3C-GaP, Si(Ga)-O(P) associate, charge 0, Cs symmetry by r2SCAN => Si–O bond length at the defect (64-site supercell, single k-point) 1.622 Å, total spin magnetic moment 0 μ_B